Q: What does WC give for tetragonal AgCu₂Al in I4/mmm, No. 139?
A: The calculated Eg is 0.0 eV.